At the r2SCAN+rVV10 level, KAgSe [P63/mmc] shows a formation energy of -0.80 eV per atom.